{"compound": "the aqueous cleavage of the Si-N bond of Si(OH)-NH at a corner of the cage Si4(NH)6, whose other corners bear H (a cluster model of silicon nitride) by water (helped by H3PO4)", "system": "3 further explicit waters, etchant at 1 mol/L, associative path", "method": "ωB97M-V/C-PCM//B3LYP-D4", "remark": "this method missed its lab check; in ωB97M-V/SMD it lies below a neighboring minimum, so is no barrier from that side", "Gibbs energy of the sixth transition state relative to the separated reactants (Si-N breaks, 25 °C) [kJ/mol]": -7.5}
{"compound": "the aqueous cleavage of the Si-N bond of Si(NH2)2F-NHSiH3 (a cluster model of silicon nitride) by F⁻", "system": "6 further explicit waters, etchant at 1 mol/L, associative path", "method": "r²SCAN-D4/SMD//B3LYP-D4", "remark": "this method missed its lab check; in ωB97M-V/SMD it lies below a neighboring minimum, so is no barrier from that side", "Gibbs energy of the sixth transition state relative to the separated reactants (H transfer, 25 °C) [kJ/mol]": -18.2, "Gibbs energy of the seventh transition state relative to the separated reactants (H transfer, 25 °C) [kJ/mol]": 4.1, "Gibbs energy of the ninth transition state relative to the separated reactants (Si-N breaks, 25 °C) [kJ/mol]": 17.2}
{"compound": "H3PO4-promoted Si–N hydrolysis of SiH2(NH2)-NHSiH3 (H-rich nitride/polysilazane cluster model) in water", "system": "3 further explicit waters, etchant at 1 mol/L, associative path", "method": "ωB97M-V/SMD//B3LYP-D4", "remark": "this method missed its lab check; no saddle was found, so a constrained structure stands in for it", "Gibbs energy of the sixth transition state relative to the separated reactants (Si-N breaks, 25 °C) [kJ/mol]": -6.7}